Calculated properties

r2SCAN+rVV10 gives the (001) surface of KCdBSe3 [Cc] a surface energy of 0.30 J/m².